Computed values

[MS1] Co₂NiTe₆ [P-31m], atomically thin sheet, 1-layer: work function = 5.08 eV
[r²SCAN] Sn₃GeS₄Se₄, N substituting for S (site 3 of 4) in a sheet, 1 in every 12 substituted: work function = 6.28 eV
[optB88-vdW] Zr₂TiPdTe₈ [Pm], atomically thin sheet, thickness of 2 layers: work function = 4.85 eV
[r²SCAN] Sc₃CoIn₃Ge₂ (10-10) surface [P-62m], 12.1 Å thin film: work function = 3.72 eV
[GGA-PBEsol] CaSc₄Ga₅ (110) surface [P4/mmm], 9.5 Å thin film: work function = 3.60 eV
[HSE12s+SOC] La₂Ru₂Ga₂C, thin film exposing the (100) face, film thickness ~13 Å, plane indexed on the ordered lattice, In replacing the outermost Ga atoms: work function = 3.71 eV
[N12] TiRuRhIn (110) surface [F-43m], 4.4 Å thin film: work function = 4.25 eV
[HISS] Zr₂TaGe₂ (101) surface [P4/mbm], 9.9 Å thin film: work function = 3.86 eV
[HSE] Sr₂PtAl (11-20) surface [R3m], 10.8 Å thin film: work function = 2.89 eV
[rVV10] PdF₄ [Cmce], atomically thin sheet, thickness of 3 layers: work function = 9.41 eV
[r²SCAN] YNiGa₂ (001) surface [Cmcm], 9.9 Å thin film: work function = 4.25 eV
[BLYP] RhNiZn2 [Fm-3m], (110) surface, 8.2 Å film: work function = 3.87 eV
[GGA-PBEsol] PtNiGa [C2/m], (110) surface, 10.2 Å film: work function = 4.98 eV
[HSE] PdAuSnSb (11-20) surface [P3m1], 6.3 Å thin film: work function = 4.50 eV
[HSEsol] SrIrSi [P4/nmm], (100) surface, 6.1 Å film: work function = 3.15 eV
[AM05] Ag₃Te (10-11) surface [P6₃/mmc], 10.6 Å thin film: work function = 4.47 eV